First-principles data

gaseous GaMe2(Me-amd), name: (N,N'-dimethylacetamidinato)dimethylgallium
functional: binary-encounter-Bethe (BEB) theory on Hartree-Fock orbitals with an ωB97M-V threshold
remark: not checked against measurements
electron-impact total ionization cross section (TICS) at 8 eV: 0.0553 Å²
electron-impact total ionization cross section (TICS) at 10 eV: 0.488 Å²
electron-impact total ionization cross section (TICS) at 12 eV: 1.25 Å²
electron-impact total ionization cross section (TICS) at 15 eV: 3.04 Å²
electron-impact total ionization cross section (TICS) at 20 eV: 7.85 Å²
electron-impact total ionization cross section (TICS) at 30 eV: 15.1 Å²

gaseous MoCl3(NCMe), name: (acetonitrile)trichloromolybdenum
functional: binary-encounter-Bethe (BEB) theory on Hartree-Fock orbitals with an ωB97M-V threshold
remark: not checked against measurements; Hartree-Fock's electronic state may differ from DFT's
electron-impact total ionization cross section (TICS) at 8 eV: 0.00482 Å²
electron-impact total ionization cross section (TICS) at 10 eV: 0.196 Å²
electron-impact total ionization cross section (TICS) at 12 eV: 0.646 Å²
electron-impact total ionization cross section (TICS) at 15 eV: 3.01 Å²
electron-impact total ionization cross section (TICS) at 20 eV: 7.52 Å²
electron-impact total ionization cross section (TICS) at 30 eV: 13.7 Å²

gaseous Al(NEt2)3, name: tris(diethylamido)aluminium
functional: binary-encounter-Bethe (BEB) theory on Hartree-Fock orbitals with an ωB97M-V threshold
remark: not checked against measurements
electron-impact total ionization cross section (TICS) at 8 eV: 0.0789 Å²
electron-impact total ionization cross section (TICS) at 10 eV: 0.723 Å²
electron-impact total ionization cross section (TICS) at 12 eV: 1.69 Å²
electron-impact total ionization cross section (TICS) at 15 eV: 4.84 Å²
electron-impact total ionization cross section (TICS) at 20 eV: 13.6 Å²
electron-impact total ionization cross section (TICS) at 30 eV: 27.0 Å²

gaseous In(NHMe), name: (methylamido)indium
functional: binary-encounter-Bethe (BEB) theory on Hartree-Fock orbitals with an ωB97M-V threshold
remark: not checked against measurements
electron-impact total ionization cross section (TICS) at 8 eV: 0.0306 Å²
electron-impact total ionization cross section (TICS) at 10 eV: 0.764 Å²
electron-impact total ionization cross section (TICS) at 12 eV: 1.60 Å²
electron-impact total ionization cross section (TICS) at 15 eV: 2.77 Å²
electron-impact total ionization cross section (TICS) at 20 eV: 4.82 Å²
electron-impact total ionization cross section (TICS) at 30 eV: 7.43 Å²

gaseous iPrCpH, name: 1-isopropylcyclopentadiene
functional: binary-encounter-Bethe (BEB) theory on Hartree-Fock orbitals with an ωB97M-V threshold
remark: not checked against measurements
electron-impact total ionization cross section (TICS) at 8 eV: 0.00300 Å²
electron-impact total ionization cross section (TICS) at 10 eV: 0.480 Å²
electron-impact total ionization cross section (TICS) at 12 eV: 1.03 Å²
electron-impact total ionization cross section (TICS) at 15 eV: 2.58 Å²
electron-impact total ionization cross section (TICS) at 20 eV: 6.51 Å²
electron-impact total ionization cross section (TICS) at 30 eV: 12.6 Å²

gaseous Si(NSi2H6), name: (disilylamido)silicon
functional: binary-encounter-Bethe (BEB) theory on Hartree-Fock orbitals with an ωB97M-V threshold
remark: not checked against measurements
electron-impact total ionization cross section (TICS) at 8 eV: 0.441 Å²
electron-impact total ionization cross section (TICS) at 10 eV: 0.987 Å²
electron-impact total ionization cross section (TICS) at 12 eV: 1.61 Å²
electron-impact total ionization cross section (TICS) at 15 eV: 3.25 Å²
electron-impact total ionization cross section (TICS) at 20 eV: 6.52 Å²
electron-impact total ionization cross section (TICS) at 30 eV: 10.8 Å²

gaseous Ru(NH2), name: amidoruthenium
functional: binary-encounter-Bethe (BEB) theory on Hartree-Fock orbitals with an ωB97M-V threshold
remark: not checked against measurements; Hartree-Fock's electronic state may differ from DFT's
electron-impact total ionization cross section (TICS) at 8 eV: 0.151 Å²
electron-impact total ionization cross section (TICS) at 10 eV: 0.816 Å²
electron-impact total ionization cross section (TICS) at 12 eV: 1.71 Å²
electron-impact total ionization cross section (TICS) at 15 eV: 3.12 Å²
electron-impact total ionization cross section (TICS) at 20 eV: 5.18 Å²
electron-impact total ionization cross section (TICS) at 30 eV: 7.65 Å²

gaseous Sn(NMe2), name: (dimethylamido)tin
functional: binary-encounter-Bethe (BEB) theory on Hartree-Fock orbitals with an ωB97M-V threshold
remark: not checked against measurements
electron-impact total ionization cross section (TICS) at 8 eV: 0.631 Å²
electron-impact total ionization cross section (TICS) at 10 eV: 1.41 Å²
electron-impact total ionization cross section (TICS) at 12 eV: 2.45 Å²
electron-impact total ionization cross section (TICS) at 15 eV: 3.89 Å²
electron-impact total ionization cross section (TICS) at 20 eV: 6.53 Å²
electron-impact total ionization cross section (TICS) at 30 eV: 9.98 Å²

gaseous C5Me5, name: pentamethylcyclopentadienyl radical
functional: binary-encounter-Bethe (BEB) theory on Hartree-Fock orbitals with an ωB97M-V threshold
remark: not checked against measurements
electron-impact total ionization cross section (TICS) at 8 eV: 0.166 Å²
electron-impact total ionization cross section (TICS) at 10 eV: 0.861 Å²
electron-impact total ionization cross section (TICS) at 12 eV: 1.58 Å²
electron-impact total ionization cross section (TICS) at 15 eV: 3.25 Å²
electron-impact total ionization cross section (TICS) at 20 eV: 8.32 Å²
electron-impact total ionization cross section (TICS) at 30 eV: 16.0 Å²

gaseous GaMe(nPr), name: methyl(propyl)gallium
functional: binary-encounter-Bethe (BEB) theory on Hartree-Fock orbitals with an ωB97M-V threshold
remark: not checked against measurements
electron-impact total ionization cross section (TICS) at 8 eV: 0.242 Å²
electron-impact total ionization cross section (TICS) at 10 eV: 0.660 Å²
electron-impact total ionization cross section (TICS) at 12 eV: 1.22 Å²
electron-impact total ionization cross section (TICS) at 15 eV: 2.48 Å²
electron-impact total ionization cross section (TICS) at 20 eV: 5.74 Å²
electron-impact total ionization cross section (TICS) at 30 eV: 10.3 Å²

gaseous TaCl(OEt), name: chloro(ethoxo)tantalum
functional: binary-encounter-Bethe (BEB) theory on Hartree-Fock orbitals with an ωB97M-V threshold
remark: not checked against measurements; Hartree-Fock's electronic state may differ from DFT's; a ground state's spin is unsure; spin-contaminated
electron-impact total ionization cross section (TICS) at 8 eV: 0.0774 Å²
electron-impact total ionization cross section (TICS) at 10 eV: 0.636 Å²
electron-impact total ionization cross section (TICS) at 12 eV: 1.28 Å²
electron-impact total ionization cross section (TICS) at 15 eV: 2.92 Å²
electron-impact total ionization cross section (TICS) at 20 eV: 6.16 Å²
electron-impact total ionization cross section (TICS) at 30 eV: 10.6 Å²

gaseous Ru(CO)3(thf), name: tricarbonyl(tetrahydrofuran)ruthenium
functional: binary-encounter-Bethe (BEB) theory on Hartree-Fock orbitals with an ωB97M-V threshold
remark: not checked against measurements; Hartree-Fock's electronic state may differ from DFT's
electron-impact total ionization cross section (TICS) at 8 eV: 0.130 Å²
electron-impact total ionization cross section (TICS) at 10 eV: 0.794 Å²
electron-impact total ionization cross section (TICS) at 12 eV: 1.74 Å²
electron-impact total ionization cross section (TICS) at 15 eV: 3.27 Å²
electron-impact total ionization cross section (TICS) at 20 eV: 7.28 Å²
electron-impact total ionization cross section (TICS) at 30 eV: 14.8 Å²

gaseous ZnEt(NiPr2), name: (diisopropylamido)(ethyl)zinc
functional: binary-encounter-Bethe (BEB) theory on Hartree-Fock orbitals with an ωB97M-V threshold
remark: not checked against measurements
electron-impact total ionization cross section (TICS) at 8 eV: 0.166 Å²
electron-impact total ionization cross section (TICS) at 10 eV: 0.631 Å²
electron-impact total ionization cross section (TICS) at 12 eV: 1.32 Å²
electron-impact total ionization cross section (TICS) at 15 eV: 3.39 Å²
electron-impact total ionization cross section (TICS) at 20 eV: 9.01 Å²
electron-impact total ionization cross section (TICS) at 30 eV: 17.4 Å²

gaseous RhCp(C2H4)2, name: (cyclopentadienyl)bis(ethylene)rhodium
functional: binary-encounter-Bethe (BEB) theory on Hartree-Fock orbitals with an ωB97M-V threshold
remark: not checked against measurements; Hartree-Fock's electronic state may differ from DFT's
electron-impact total ionization cross section (TICS) at 8 eV: 0.151 Å²
electron-impact total ionization cross section (TICS) at 10 eV: 0.803 Å²
electron-impact total ionization cross section (TICS) at 12 eV: 2.08 Å²
electron-impact total ionization cross section (TICS) at 15 eV: 4.69 Å²
electron-impact total ionization cross section (TICS) at 20 eV: 10.1 Å²
electron-impact total ionization cross section (TICS) at 30 eV: 18.3 Å²

gaseous Hf(NMe2)2(OH)2, name: bis(dimethylamido)dihydroxohafnium
functional: binary-encounter-Bethe (BEB) theory on Hartree-Fock orbitals with an ωB97M-V threshold
remark: not checked against measurements; Hartree-Fock's electronic state may differ from DFT's
electron-impact total ionization cross section (TICS) at 8 eV: 0.0554 Å²
electron-impact total ionization cross section (TICS) at 10 eV: 0.559 Å²
electron-impact total ionization cross section (TICS) at 12 eV: 1.23 Å²
electron-impact total ionization cross section (TICS) at 15 eV: 3.01 Å²
electron-impact total ionization cross section (TICS) at 20 eV: 7.67 Å²
electron-impact total ionization cross section (TICS) at 30 eV: 14.9 Å²

gaseous Mo(NMe2)3, name: tris(dimethylamido)molybdenum
functional: binary-encounter-Bethe (BEB) theory on Hartree-Fock orbitals with an ωB97M-V threshold
remark: not checked against measurements; Hartree-Fock's electronic state may differ from DFT's
electron-impact total ionization cross section (TICS) at 8 eV: 0.0973 Å²
electron-impact total ionization cross section (TICS) at 10 eV: 0.660 Å²
electron-impact total ionization cross section (TICS) at 12 eV: 1.84 Å²
electron-impact total ionization cross section (TICS) at 15 eV: 4.26 Å²
electron-impact total ionization cross section (TICS) at 20 eV: 10.1 Å²
electron-impact total ionization cross section (TICS) at 30 eV: 19.0 Å²

gaseous Sb(NMe2)2, name: bis(dimethylamido)antimony
functional: binary-encounter-Bethe (BEB) theory on Hartree-Fock orbitals with an ωB97M-V threshold
remark: not checked against measurements
electron-impact total ionization cross section (TICS) at 8 eV: 0.383 Å²
electron-impact total ionization cross section (TICS) at 10 eV: 1.03 Å²
electron-impact total ionization cross section (TICS) at 12 eV: 2.02 Å²
electron-impact total ionization cross section (TICS) at 15 eV: 3.89 Å²
electron-impact total ionization cross section (TICS) at 20 eV: 8.08 Å²
electron-impact total ionization cross section (TICS) at 30 eV: 14.3 Å²

gaseous Hf(NMe2)(OMe), name: (dimethylamido)(methoxo)hafnium
functional: binary-encounter-Bethe (BEB) theory on Hartree-Fock orbitals with an ωB97M-V threshold
remark: not checked against measurements; Hartree-Fock's electronic state may differ from DFT's
electron-impact total ionization cross section (TICS) at 8 eV: 0.994 Å²
electron-impact total ionization cross section (TICS) at 10 eV: 2.11 Å²
electron-impact total ionization cross section (TICS) at 12 eV: 3.19 Å²
electron-impact total ionization cross section (TICS) at 15 eV: 4.95 Å²
electron-impact total ionization cross section (TICS) at 20 eV: 8.25 Å²
electron-impact total ionization cross section (TICS) at 30 eV: 13.0 Å²

gaseous W(CO)(NO), name: carbonyl(nitrosyl)tungsten
functional: binary-encounter-Bethe (BEB) theory on Hartree-Fock orbitals with an ωB97M-V threshold
remark: not checked against measurements; Hartree-Fock's electronic state may differ from DFT's
electron-impact total ionization cross section (TICS) at 8 eV: 0.0694 Å²
electron-impact total ionization cross section (TICS) at 10 eV: 0.394 Å²
electron-impact total ionization cross section (TICS) at 12 eV: 1.17 Å²
electron-impact total ionization cross section (TICS) at 15 eV: 2.32 Å²
electron-impact total ionization cross section (TICS) at 20 eV: 4.29 Å²
electron-impact total ionization cross section (TICS) at 30 eV: 7.41 Å²

gaseous NiCp2, name: bis(cyclopentadienyl)nickel
functional: binary-encounter-Bethe (BEB) theory on Hartree-Fock orbitals with an ωB97M-V threshold
remark: not checked against measurements; its ionization threshold is unsure; Hartree-Fock's electronic state may differ from DFT's
electron-impact total ionization cross section (TICS) at 8 eV: 0.266 Å²
electron-impact total ionization cross section (TICS) at 10 eV: 1.16 Å²
electron-impact total ionization cross section (TICS) at 12 eV: 2.59 Å²
electron-impact total ionization cross section (TICS) at 15 eV: 4.63 Å²
electron-impact total ionization cross section (TICS) at 20 eV: 9.24 Å²
electron-impact total ionization cross section (TICS) at 30 eV: 16.4 Å²

gaseous GaMe(NMe3), name: methyl(trimethylamine)gallium
functional: binary-encounter-Bethe (BEB) theory on Hartree-Fock orbitals with an ωB97M-V threshold
remark: not checked against measurements
electron-impact total ionization cross section (TICS) at 8 eV: 0.444 Å²
electron-impact total ionization cross section (TICS) at 10 eV: 1.21 Å²
electron-impact total ionization cross section (TICS) at 12 eV: 2.00 Å²
electron-impact total ionization cross section (TICS) at 15 eV: 3.41 Å²
electron-impact total ionization cross section (TICS) at 20 eV: 6.94 Å²
electron-impact total ionization cross section (TICS) at 30 eV: 12.1 Å²

gaseous TaClBr3, name: tribromochlorotantalum
functional: binary-encounter-Bethe (BEB) theory on Hartree-Fock orbitals with an ωB97M-V threshold
remark: not checked against measurements; Hartree-Fock's electronic state may differ from DFT's
electron-impact total ionization cross section (TICS) at 8 eV: 0.0629 Å²
electron-impact total ionization cross section (TICS) at 10 eV: 0.308 Å²
electron-impact total ionization cross section (TICS) at 12 eV: 0.592 Å²
electron-impact total ionization cross section (TICS) at 15 eV: 2.87 Å²
electron-impact total ionization cross section (TICS) at 20 eV: 7.76 Å²
electron-impact total ionization cross section (TICS) at 30 eV: 13.5 Å²

gaseous GeH2(vinyl), name: dihydrido(vinyl)germanium
functional: binary-encounter-Bethe (BEB) theory on Hartree-Fock orbitals with an ωB97M-V threshold
remark: not checked against measurements
electron-impact total ionization cross section (TICS) at 8 eV: 0.0318 Å²
electron-impact total ionization cross section (TICS) at 10 eV: 0.394 Å²
electron-impact total ionization cross section (TICS) at 12 eV: 0.838 Å²
electron-impact total ionization cross section (TICS) at 15 eV: 2.09 Å²
electron-impact total ionization cross section (TICS) at 20 eV: 4.16 Å²
electron-impact total ionization cross section (TICS) at 30 eV: 7.04 Å²

gaseous Ir(MeCp)(cod), name: (1,5-cyclooctadiene)(methylcyclopentadienyl)iridium
functional: binary-encounter-Bethe (BEB) theory on Hartree-Fock orbitals with an ωB97M-V threshold
remark: not checked against measurements; Hartree-Fock's electronic state may differ from DFT's
electron-impact total ionization cross section (TICS) at 8 eV: 0.248 Å²
electron-impact total ionization cross section (TICS) at 10 eV: 1.05 Å²
electron-impact total ionization cross section (TICS) at 12 eV: 2.90 Å²
electron-impact total ionization cross section (TICS) at 15 eV: 6.75 Å²
electron-impact total ionization cross section (TICS) at 20 eV: 14.8 Å²
electron-impact total ionization cross section (TICS) at 30 eV: 26.8 Å²

gaseous VBr, name: vanadium monobromide
functional: binary-encounter-Bethe (BEB) theory on Hartree-Fock orbitals with an ωB97M-V threshold
remark: not checked against measurements; its ionization threshold is unsure; Hartree-Fock's electronic state may differ from DFT's
electron-impact total ionization cross section (TICS) at 8 eV: 0.119 Å²
electron-impact total ionization cross section (TICS) at 10 eV: 0.555 Å²
electron-impact total ionization cross section (TICS) at 12 eV: 1.45 Å²
electron-impact total ionization cross section (TICS) at 15 eV: 3.09 Å²
electron-impact total ionization cross section (TICS) at 20 eV: 5.16 Å²
electron-impact total ionization cross section (TICS) at 30 eV: 7.28 Å²

gaseous HfCpF2, name: (cyclopentadienyl)difluorohafnium
functional: binary-encounter-Bethe (BEB) theory on Hartree-Fock orbitals with an ωB97M-V threshold
remark: not checked against measurements; Hartree-Fock's electronic state may differ from DFT's
electron-impact total ionization cross section (TICS) at 8 eV: 0.224 Å²
electron-impact total ionization cross section (TICS) at 10 eV: 0.603 Å²
electron-impact total ionization cross section (TICS) at 12 eV: 1.47 Å²
electron-impact total ionization cross section (TICS) at 15 eV: 2.59 Å²
electron-impact total ionization cross section (TICS) at 20 eV: 5.37 Å²
electron-impact total ionization cross section (TICS) at 30 eV: 10.1 Å²

gaseous Ru(C6H6), name: (benzene)ruthenium
functional: binary-encounter-Bethe (BEB) theory on Hartree-Fock orbitals with an ωB97M-V threshold
remark: not checked against measurements; Hartree-Fock's electronic state may differ from DFT's
electron-impact total ionization cross section (TICS) at 8 eV: 0.705 Å²
electron-impact total ionization cross section (TICS) at 10 eV: 1.86 Å²
electron-impact total ionization cross section (TICS) at 12 eV: 3.30 Å²
electron-impact total ionization cross section (TICS) at 15 eV: 5.67 Å²
electron-impact total ionization cross section (TICS) at 20 eV: 9.63 Å²
electron-impact total ionization cross section (TICS) at 30 eV: 15.2 Å²

gaseous TiEt, name: ethyltitanium
functional: binary-encounter-Bethe (BEB) theory on Hartree-Fock orbitals with an ωB97M-V threshold
remark: not checked against measurements; Hartree-Fock's electronic state may differ from DFT's
electron-impact total ionization cross section (TICS) at 8 eV: 0.654 Å²
electron-impact total ionization cross section (TICS) at 10 eV: 1.42 Å²
electron-impact total ionization cross section (TICS) at 12 eV: 2.29 Å²
electron-impact total ionization cross section (TICS) at 15 eV: 3.70 Å²
electron-impact total ionization cross section (TICS) at 20 eV: 6.04 Å²
electron-impact total ionization cross section (TICS) at 30 eV: 8.82 Å²

gaseous ZrCpH, name: (cyclopentadienyl)hydridozirconium
functional: binary-encounter-Bethe (BEB) theory on Hartree-Fock orbitals with an ωB97M-V threshold
remark: not checked against measurements; Hartree-Fock's electronic state may differ from DFT's
electron-impact total ionization cross section (TICS) at 8 eV: 0.552 Å²
electron-impact total ionization cross section (TICS) at 10 eV: 1.43 Å²
electron-impact total ionization cross section (TICS) at 12 eV: 3.03 Å²
electron-impact total ionization cross section (TICS) at 15 eV: 5.07 Å²
electron-impact total ionization cross section (TICS) at 20 eV: 8.48 Å²
electron-impact total ionization cross section (TICS) at 30 eV: 13.0 Å²

gaseous Ir(CO)(CNMe), name: carbonyl(methyl isocyanide)iridium
functional: binary-encounter-Bethe (BEB) theory on Hartree-Fock orbitals with an ωB97M-V threshold
remark: not checked against measurements; Hartree-Fock's electronic state may differ from DFT's
electron-impact total ionization cross section (TICS) at 8 eV: 0.0952 Å²
electron-impact total ionization cross section (TICS) at 10 eV: 0.698 Å²
electron-impact total ionization cross section (TICS) at 12 eV: 1.81 Å²
electron-impact total ionization cross section (TICS) at 15 eV: 3.41 Å²
electron-impact total ionization cross section (TICS) at 20 eV: 6.23 Å²
electron-impact total ionization cross section (TICS) at 30 eV: 10.7 Å²

gaseous Mo(PhEt)(CO)2, name: dicarbonyl(ethylbenzene)molybdenum
functional: binary-encounter-Bethe (BEB) theory on Hartree-Fock orbitals with an ωB97M-V threshold
remark: not checked against measurements; Hartree-Fock's electronic state may differ from DFT's
electron-impact total ionization cross section (TICS) at 8 eV: 0.473 Å²
electron-impact total ionization cross section (TICS) at 10 eV: 1.85 Å²
electron-impact total ionization cross section (TICS) at 12 eV: 3.26 Å²
electron-impact total ionization cross section (TICS) at 15 eV: 5.65 Å²
electron-impact total ionization cross section (TICS) at 20 eV: 11.0 Å²
electron-impact total ionization cross section (TICS) at 30 eV: 19.5 Å²

gaseous Ti(C5Me5)(OMe)3, name: trimethoxo(pentamethylcyclopentadienyl)titanium
functional: binary-encounter-Bethe (BEB) theory on Hartree-Fock orbitals with an ωB97M-V threshold
remark: not checked against measurements; Hartree-Fock's electronic state may differ from DFT's
electron-impact total ionization cross section (TICS) at 8 eV: 0.0982 Å²
electron-impact total ionization cross section (TICS) at 10 eV: 0.989 Å²
electron-impact total ionization cross section (TICS) at 12 eV: 1.94 Å²
electron-impact total ionization cross section (TICS) at 15 eV: 4.69 Å²
electron-impact total ionization cross section (TICS) at 20 eV: 12.6 Å²
electron-impact total ionization cross section (TICS) at 30 eV: 25.1 Å²